When Ta4ReSe10 (Cm) is calculated with DFT (r2SCAN) (remark: doubtful: it includes the strain energy of another functional's geometry), the E_form is -0.8 eV per atom.